{"compound": "L12 AuAg3", "space_group": "Pm-3m", "method": "GGA-PBE", "Poisson's ratio (Hill)": 0.365, "longitudinal sound velocity v_l (polycrystalline) [km s⁻¹]": 3.520, "transverse acoustic velocity v_T in polycrystalline form [km s⁻¹]": 1.624, "θ_D from elastic constants [K]": 208.1}